First-principles data

CH3C(C)CHC(CH3)CH2O* → CH3C(C)CHC(CH3)CHO* + H* on Ru(0001); rev-vdW-DF2 (remark: this method missed its lab check); activation energy from the adsorbed reactant: 0.64 eV
splitting of Mo(CO)(NO)* into co-products Mo(CO)* and NO* on the (110) face of molybdenum; r2SCAN+rVV10//rev-vdW-DF2 (remark: the same calculation in rev-vdW-DF2 missed its lab check; the saddle has no imaginary mode on a rigid slab; an earlier saddle may be higher); activation energy from the adsorbed reactant: 0.81 eV
reaction Mo((CH3)3CN)(N(CH3)2)2* → Mo(N(CH3)2)2* + (CH3)3CN* on Si-terminated hexagonal MoSi2(10-11); optB88-vdW//rev-vdW-DF2 (remark: the same calculation in rev-vdW-DF2 missed its lab check; the saddle has no imaginary mode on a rigid slab); activation energy from the adsorbed reactant: 0.39 eV
surface reaction CH2OH* → CHOH* + H* on the Si-terminated PtSi(011) surface (axes b < a < c); rev-vdW-DF2 (remark: this method missed its lab check; the barrier may be too low, as DFT didn't follow the whole path); activation energy from the adsorbed reactant: 1.28 eV
SiHF2(ads) → SiHF(ads) + F(ads) on NiSi(111) with mixed Ni/Si termination; r2SCAN+rVV10//rev-vdW-DF2 (remark: the same calculation in rev-vdW-DF2 missed its lab check; the saddle has no imaginary mode on a rigid slab); activation energy from the adsorbed reactant: 0.51 eV
CH3N(CH)CHCN(CH2)CH3* → CH3N(C)CHCN(CH2)CH3* + H* on Co(0001); r2SCAN+rVV10//rev-vdW-DF2 (remark: the same calculation in rev-vdW-DF2 missed its lab check; its magnetic state may differ from rev-vdW-DF2's); activation energy from the adsorbed reactant: 0.75 eV
reaction cyclo[CH(Si)CHCHCHCH]* → (Cp)* + Si* on Si-terminated IrSi(011) (axes b < a < c); optB88-vdW//rev-vdW-DF2 (remark: the same calculation in rev-vdW-DF2 missed its lab check); activation energy from the adsorbed reactant: 0.61 eV
SiH2F(ads) → SiH2(ads) + F(ads) on Si-terminated Mo5Si3(110); rev-vdW-DF2 (remark: this method missed its lab check); activation energy from the adsorbed reactant: 1.14 eV
elementary step Mo(OH)Cl2* → MoCl2* + OH* on the Mo/N termination of β-Mo2N(001); optB88-vdW//rev-vdW-DF2 (remark: the same calculation in rev-vdW-DF2 missed its lab check); activation energy from the adsorbed reactant: 0.60 eV
splitting of Ir(CH2CHCH2)(CO)* into co-products Ir(CH2CHCH2)* and CO* on the (211) face of iridium; RPBE//rev-vdW-DF2; activation energy from the adsorbed reactant: 0.60 eV
the reaction SiH2Cl* → SiHCl* + H* on Ni-terminated δ-Ni2Si(100) (axes b < a < c); rev-vdW-DF2 (remark: this method missed its lab check); activation energy from the adsorbed reactant: 0.30 eV
CH3CO* → CH3C* + O* on Rh(111); r2SCAN+rVV10//rev-vdW-DF2 (remark: the same calculation in rev-vdW-DF2 missed its lab check; the slab's lower magnetic state isn't used); activation energy from the adsorbed reactant: 1.33 eV
HCO(ads) → CO(ads) + H(ads) on Si-terminated NiSi2(111); r2SCAN+rVV10//rev-vdW-DF2 (remark: the same calculation in rev-vdW-DF2 missed its lab check); activation energy from the adsorbed reactant: 0.97 eV
CH2NH* → CHNH* + H* on Cu(111); rev-vdW-DF2 (remark: this method missed its lab check); activation energy from the adsorbed reactant: 1.15 eV; transition-state level on the energy profile, with the gas-phase reactant as zero: 0.40 eV
the reaction Rh(acac)(CO)* → Rh(acac)* + CO* on Al/Rh-terminated RhAl(110), acac: acetylacetonate; rev-vdW-DF2 (remark: this method missed its lab check; an earlier saddle may be higher); activation energy from the adsorbed reactant: 0.46 eV
dissociation of adsorbed Al(N(CH3)2)3Cl into adsorbed Al(N(CH3)2)3 and Cl on Al-terminated Al3Ti(110); RPBE//rev-vdW-DF2; activation energy from the adsorbed reactant: 0.59 eV
reaction Co(iPr-amd)2* → Co(iPr-amd)* + iPr-amd* on Co/Si-terminated CoSi(100), iPr-amd: N,N'-diisopropylacetamidinate; optB88-vdW//rev-vdW-DF2 (remark: the same calculation in rev-vdW-DF2 missed its lab check; close to its periodic image, so may depend on the cell's size; the barrier may be far too high, as the path may not begin at the reactant's lowest pose; only an estimate, as no saddle converged); activation energy from the adsorbed reactant: 1.33 eV
reaction Cu(iPr-amd)* → Cu* + iPr-amd* on Al-terminated θ-CuAl2(001) precovered with 3.8 CH3 per nm², 1.83 nm² cell, iPr-amd: N,N'-diisopropylacetamidinate; optB88-vdW//rev-vdW-DF2 (remark: the same calculation in rev-vdW-DF2 missed its lab check on clean surfaces' barriers; the surface itself rearranges; the layer rearranges into a lower form than its reference; the search may have missed a lower arrangement of the layer); activation energy from the adsorbed reactant: 0.75 eV; transition-state level on the energy profile, with the gas-phase reactant as zero: -3.98 eV; ETS(covered) − ETS(clean), both relative to the gas phase: -0.12 eV
the reaction SiF2N(CH3)2* → N(CH3)2* + SiF2* on Si-terminated TaSi2(10-12); r2SCAN+rVV10//rev-vdW-DF2 (remark: the same calculation in rev-vdW-DF2 missed its lab check); activation energy from the adsorbed reactant: 0.90 eV
ring-opening reaction of cyclo[CCHCHCHCH]* to adsorbed CHCHCHCHC over Ni(111); r2SCAN+rVV10//rev-vdW-DF2 (remark: the same calculation in rev-vdW-DF2 missed its lab check); activation energy from the adsorbed reactant: 0.61 eV
PH* → H* + P* dissociation on Si-terminated RhSi(011) (MnP type, axes b < a < c); optB88-vdW//rev-vdW-DF2 (remark: the same calculation in rev-vdW-DF2 missed its lab check); activation energy from the adsorbed reactant: 0.56 eV
CH2CHCHC_ads → CHCHCHC_ads + H_ads step on the Ru/Si-terminated surface of CsCl-type RuSi(110); rev-vdW-DF2 (remark: this method missed its lab check); activation energy from the adsorbed reactant: 0.85 eV
the reaction SiBr3CH3* → SiBr3* + CH3* on Si-terminated tetragonal WSi2(112); rev-vdW-DF2 (remark: this method missed its lab check); activation energy from the adsorbed reactant: 1.46 eV; transition-state level on the energy profile, with the gas-phase reactant as zero: 0.94 eV
splitting of SiH2OH* into co-products SiH2* and OH* on the (110) face of tungsten; rev-vdW-DF2 (remark: this method missed its lab check); activation energy from the adsorbed reactant: 0.58 eV